Q: What does r2SCAN on HSE06 geometries give for Sb on Si's site next to interstitial Si in diamond cubic Si in Fd-3m (charge 0, spin 1/2, about Cs symmetry, nucleus: Si with 4 Si at 2.35 to 2.41 Å, 3.21 Å from the atom with the most spin, mean of 2 alike)?
A: The net spin on the atom (in its Voronoi cell) is 0.027 electrons.

Q: What does r2SCAN+rVV10 give for initially bare AlN(10-10), after adsorbing 13.0 H per nm² (0.93 nm² cell)?
A: The mean Bader charge before the modification (surface Al bonded to 1 H of the added atoms) is 2.43 e, the mean Bader charge after the modification (surface Al bonded to 1 H of the added atoms) is 2.45 e, the mean length of the intact back bonds to N before the modification (surface Al bonded to 1 H of the added atoms) is 1.810 Å and the mean length of the intact back bonds to N after the modification (surface Al bonded to 1 H of the added atoms) is 1.904 Å.

Q: What does LAK on r2SCAN geometries give for an O atom (bonded to 1 In, 1 Ga and 2 Zn; 3.84 Å from the defect) at interstitial H (charge +1; as a hydroxyl; nearest metals Ga at 2.5 Å, In at 2.8 Å, In at 2.9 Å, In at 3.0 Å and In at 3.0 Å) in low-density amorphous structure of InGaZnO4 at 4.75 grams per cubic centimetre (remark: such values missed their lab check; a learned potential made the glass; includes a lasting rearrangement of the glass; the sign means little, as η is near 1)?
A: The quadrupole coupling C_Q of ¹⁷O is 2.26 MHz.

Q: What does DD-RSH-CAM give for substitutional carbon on the oxygen site (C_O) in MgAl2O4 spinel in Fd-3m, cubic (remark: the host's gap may be too wide)?
A: The transition level above valence band (-1/-2) is 6.73 eV and the transition level below conduction band (-1/-2) is 2.50 eV.

Q: What does r2SCAN on HSE06 geometries give for substitutional arsenic on the silicon site paired with an oxygen vacancy (As_Si–V_O) in alpha-quartz SiO2 (charge 0, spin 1/2, about C1 symmetry, nucleus: As with 3 O at 1.77 to 1.78 Å, part of the defect, 2.93 Å from the atom with the most spin)?
A: The quadrupole coupling eQVzz/h of ⁷⁵As is -163 MHz and the net spin on the atom (in its Voronoi cell) is 0.168 electrons.

Task: estimate the HSE06-D3(BJ)//r2SCAN+rVV10 result for the reaction Zr* + F* + Zn(C2H5)2(g) → Zr(C2H5)* + ZnF(C2H5)(g) at a top Zr atom (originally bonded to 6 F) on β-ZrF4(100) (1.54 nm² cell) (remark: not checked against measurements).
Answer: reaction energy of the ligand's uptake 0.79 eV

Q: What does PBEsol (partly with r2SCAN force constants) + T-matrix and Boltzmann transport give for Si on Al's site in zinc-blende AlAs in F-43m (charge +1, no free-carrier scattering) (remark: the same calculation in r2SCAN missed its lab check on dopants that give free carriers; the defect's scattering is probably a little low)?
A: The threshold defect concentration (lowering the lattice thermal conductivity at 300 K by 10%) is 4.3e+19 cm⁻³ and the threshold defect concentration (lowering the lattice thermal conductivity at 300 K by 50%) is 7.6e+20 cm⁻³.

Q: What does HSE06 give for interstitial oxygen (O_i) in cubic diamond (C) (charge state q = 0) (remark: from a small supercell, whose images affect the defect strongly)?
A: The on-site force constant of O (softest direction) is 5.2 eV/Å², the on-site force constant of O (intermediate direction) is 32.7 eV/Å² and the on-site force constant of O (stiffest direction) is 155 eV/Å².

Q: What does LAK on r2SCAN geometries give for a Ga atom (bonded to 4 O; 3.11 Å from the defect) at an O vacancy holding one H (charge +1; as H on metal; the missing O was bonded to 2 In and 1 Ga; nearest metals Ga at 1.7 Å, In at 2.1 Å, In at 2.8 Å, Ga at 3.1 Å and Ga at 3.2 Å) in amorphous indium-gallium oxide (1:1 In:Ga) (remark: such values missed their lab check; a learned potential made the glass)?
A: The quadrupole coupling C_Q of ⁷¹Ga is 12.3 MHz.

Task: estimate the PBEsol on r2SCAN geometries result for interstitial Cu in amorphous Pd80Si20 (inserted into the largest voids, then relaxed, average over sites) (remark: the same calculation in r2SCAN missed its lab check; a learned potential made the glass; some hops end in hardly any well; single hops understate the barrier to diffusion).
Answer: barrier of the easiest single hop 0.97 eV

Q: What does r2SCAN + spin-orbit coupling + Boltzmann transport with a constant relaxation time give for Cu2Sb in P4/nmm (r2SCAN structure) (remark: the same calculation in r2SCAN missed its lab check on Hall coefficients for a constant mean free path)?
A: The ordinary weak-field Hall coefficient at 295 K (negative if electron-like) (field along a) is 1.35 ×10⁻¹⁰ m³/C, the ordinary weak-field Hall coefficient at 295 K (negative if electron-like) (field along c) is 1.46 ×10⁻¹⁰ m³/C and the ordinary weak-field Hall coefficient at 295 K (negative if electron-like) (averaged over directions) is 1.39 ×10⁻¹⁰ m³/C.

Q: What does rev-vdW-DF2 give for interstitial C in the Nb(110) subsurface (most stable subsurface site at depths of 2.15 to 4.3 Å, 1.6 C per nm²)?
A: The vibrational frequency of C in the fixed host (lowest of three modes) is 528 cm⁻¹, the vibrational frequency of C in the fixed host (middle of three modes) is 534 cm⁻¹ and the vibrational frequency of C in the fixed host (highest of three modes) is 752 cm⁻¹.

Task: estimate the HSE06 ΔSCF on r2SCAN geometries result for interstitial B in zinc-blende SiGe in F-43m (an ordered alloy, charge -1, atom: Ge with 1 B at 2.06 Å and 2 Si at 2.28 to 2.56 Å, part of the defect) (remark: such values missed their lab check; one k-point can split like atoms by about 0.3 eV).
Answer: core-level Ge 2p binding-energy shift (relative to the perfect crystal) -0.60 eV

Q: What does a collision-limit estimate on PBE0-D3(BJ) give for the gas-phase reaction SnCl3(NMe2) → SnCl3 + NMe2 (remark: not checked against measurements)?
A: The log10 of an upper bound on the high-pressure rate constant in s⁻¹ (200 °C) is -5.6, the log10 of an upper bound on the high-pressure rate constant in s⁻¹ (300 °C) is -1.3 and the log10 of an upper bound on the high-pressure rate constant in s⁻¹ (400 °C) is 1.8.

Task: estimate the a collision-limit estimate on r2SCAN-D4//PBE0-D3(BJ) result for the gas-phase reaction LaCp2(SiH3) → LaCp2 + SiH3 (remark: not checked against measurements).
Answer: log10 of an upper bound on the high-pressure rate constant in s⁻¹ (200 °C) -8.7, log10 of an upper bound on the high-pressure rate constant in s⁻¹ (300 °C) -4.2 and log10 of an upper bound on the high-pressure rate constant in s⁻¹ (400 °C) -1.1

Q: What does a collision-limit estimate on r2SCAN-D4//PBE0-D3(BJ) with Lindemann falloff give for the gas-phase reaction Al(CH3)BrCl → Al(CH3)Cl + Br (remark: not checked against measurements)?
A: The log10 of an upper bound on the rate constant in s⁻¹ (300 °C, in 100 Pa of N2) is -21.8.